Computed values

DFT (PBEsol) run on Cs₂SiH₆ (space group Fm-3m, #225) finished: CBM effective mass = 0.43 m0